crystal  case  method  remark  result
SiMe3(NMe2) adsorbed on α-cristobalite SiO2(101) with 4.9 single silanols per nm²  coverage 0.61 per nm², intact  ωB97M-V//r²SCAN+rVV10  the same calculation in r2SCAN+rVV10 missed its lab check  adsorption energy (negative if bound) -0.98 eV
CpH adsorbed on Pt(111)  -  r²SCAN+rVV10//rev-vdW-DF2  the same calculation in rev-vdW-DF2 missed its lab check  adsorption energy (negative if bound) -2.82 eV; formation energy (against CH4(g) and H2(g)) 3.94 eV
MoF5 adsorbed on Mo/Si-terminated tetragonal MoSi2(110)  -  RPBE//rev-vdW-DF2  the same calculation in rev-vdW-DF2 missed its lab check  adsorption energy (negative if bound) -2.13 eV; formation energy (against Mo(s), HF(g) and H2(g)) -2.80 eV
PF3 adsorbed on Ni/Si-terminated NiSi(111)  -  RPBE//rev-vdW-DF2  the same calculation in rev-vdW-DF2 missed its lab check  adsorption energy (negative if bound) -0.30 eV; formation energy (against HF(g), PH3(g) and H2(g)) -1.31 eV
HCl on hydroxylated monoclinic ZrO2(001) with 7.5 bridging OH per nm²  coverage 0.93 per nm², intact  ωB97M-V//r²SCAN+rVV10  not checked against measurements; at best metastable, as a reacted form is lower in r2SCAN+rVV10  adsorption energy (negative if bound) -0.35 eV
SiMe2Cl2 adsorbed on amorphous HfO2 with 6.7 OH per nm²  coverage 0.84 per nm², intact  r²SCAN+rVV10  not checked against measurements; one small patch, and a learned potential made the glass; at best metastable, as a reacted form is lower in r2SCAN+rVV10; a bond of the surface opens  adsorption energy (negative if bound) -0.99 eV
benzaldehyde adsorbed on hydroxylated α-Al2O3(0001), with 15.3 bridging OH per nm²  coverage 0.73 per nm², intact  rev-vdW-DF2//r²SCAN+rVV10  not checked against measurements  adsorption energy (negative if bound) -0.75 eV
SiClI3 adsorbed on Si-terminated MnP-type RhSi(011) (axes b < a < c)  -  r²SCAN+rVV10//rev-vdW-DF2  the same calculation in rev-vdW-DF2 missed its lab check; some starts fell apart, so it may be short-lived  adsorption energy (negative if bound) -0.96 eV; formation energy (against HCl(g), SiH4(g), HI(g) and H2(g)) -3.82 eV
neopentane adsorbed on bare Cu(111)  coverage 1.14 per nm², intact  rev-vdW-DF2  the same calculation in r2SCAN+rVV10 missed its lab check  adsorption energy (negative if bound) -0.34 eV
WCl5 adsorbed on TiN(111), with a full layer of O in the places of the next N  coverage 1.08 per nm², intact  rev-vdW-DF2  not checked against measurements; an idealized termination; at best metastable, as a reacted form is lower in r2SCAN+rVV10  adsorption energy (negative if bound) -0.47 eV
HNEt2 adsorbed on a free monolayer of MoS2  coverage 0.72 per nm², intact  rev-vdW-DF2//r²SCAN+rVV10  not checked against measurements  adsorption energy (negative if bound) -0.44 eV
CH3CCH on Al-terminated Al3Ti(110)  -  r²SCAN+rVV10//rev-vdW-DF2  the same calculation in rev-vdW-DF2 missed its lab check  adsorption energy (negative if bound) -2.17 eV; formation energy (against CH4(g) and H2(g)) 3.14 eV
HCp adsorbed on the iridium (111) surface  -  RPBE//rev-vdW-DF2  the same calculation in rev-vdW-DF2 missed its lab check  adsorption energy (negative if bound) -0.99 eV; formation energy (against CH4(g) and H2(g)) 5.51 eV
NH3 on Ru(10-15)  -  RPBE//rev-vdW-DF2  the same calculation in rev-vdW-DF2 missed its lab check  adsorption energy (negative if bound) -0.85 eV
B2H6 on the bare (101) surface of anatase TiO2  coverage 0.86 per nm², intact  r²SCAN+rVV10  not checked against measurements  adsorption energy (negative if bound) -0.46 eV
W(CH3)6 adsorbed on Si-terminated t-WSi2(112)  -  r²SCAN+rVV10//rev-vdW-DF2  the same calculation in rev-vdW-DF2 missed its lab check  adsorption energy (negative if bound) -0.60 eV; formation energy (against W(s), CH4(g) and H2(g)) 6.89 eV
clean p(2×2) Ge(100) with tilted (buckled) surface dimers and adsorbed N2  coverage 0.78 per nm², intact  r²SCAN+rVV10  this method missed its lab check  adsorption energy (negative if bound) -0.14 eV
MoO2Br adsorbed on Mo(111)  -  RPBE//rev-vdW-DF2  the same calculation in rev-vdW-DF2 missed its lab check  adsorption energy (negative if bound) -5.38 eV; formation energy (against Mo(s), HBr(g), H2O(g) and H2(g)) -4.14 eV
Hf(NEtMe)4 adsorbed on bare Cu2O(111)  coverage 0.81 per nm², intact  r²SCAN+rVV10  not checked against measurements  adsorption energy (negative if bound) -3.80 eV
HCHO on Al-terminated Al3Ta(110)  -  optB88-vdW//rev-vdW-DF2  the same calculation in rev-vdW-DF2 missed its lab check  adsorption energy (negative if bound) -1.66 eV; formation energy (against CH4(g), H2O(g) and H2(g)) 0.60 eV
clean p(2×2) Si(100) with tilted (buckled) surface dimers and adsorbed SiHCl3  coverage 0.85 per nm², intact  ωB97M-V//r²SCAN+rVV10  the same calculation in r2SCAN+rVV10 missed its lab check; at best metastable, as a reacted form is lower in r2SCAN+rVV10  adsorption energy (negative if bound) -0.56 eV
TiCl4 adsorbed on the fluorinated wurtzite ZnO(10-10) surface with a surface F density of 11.9 nm⁻²  coverage 0.75 per nm², intact  RPA+rSE@PBEsol//r²SCAN+rVV10  not checked against measurements; partly dissociated, with a bond stretched by over 18%; the surface is metastable, as it has a lower form; at best metastable, as a reacted form is lower in r2SCAN+rVV10; a bond of the surface opens  adsorption energy (negative if bound) -2.14 eV
acetic acid adsorbed on β-Si3N4(0001) with 6.0 F and 6.0 NH per nm²  coverage 0.67 per nm², intact  rev-vdW-DF2//r²SCAN+rVV10  not checked against measurements  adsorption energy (negative if bound) -0.59 eV
SiMe3(NMe2) adsorbed on bare Si0.5Ge0.5(100), with buckled dimers (p(2×2))  coverage 0.82 per nm², intact  HSE06-D3//r²SCAN+rVV10  the same calculation in r2SCAN+rVV10 missed its lab check; one random arrangement of the alloy  adsorption energy (negative if bound) -1.80 eV